Simulation summary

PBE gives AgV2Sb3 [P-4m2] a net moment of 0.30 μB per atom.

PBE gives FeMnNi [Fmm2] (-1% uniaxial strain along [100]) a net moment of 0.00 μB per atom.

vdW-DF-cx predicts that VSSe [P-6m2] (spins alternating (0001) planes) has a net moment of 0.02 μB per atom.

PBE+U gives Li2Mn3NbO8 [C2/m] a net moment of 0.29 μB per atom.

PBEsol predicts that a sheet of VSe2 (+1% biaxial strain in its plane) has a net moment of 0.33 μB per atom.

PW91 predicts that a sheet of CdMnCl4 (+3.6% biaxial strain in its plane) has a net moment of 0.83 μB per atom.

HSE06 gives KEuHfNbO<sub>6</sub> [F-43m] a net moment of 0.70 μB per atom.

PBE predicts that Sr<sub>2</sub>TiRuO<sub>6</sub> [I4/m] (+0.8% biaxial strain in the (001) plane) has a net moment of 0.20 μB per atom.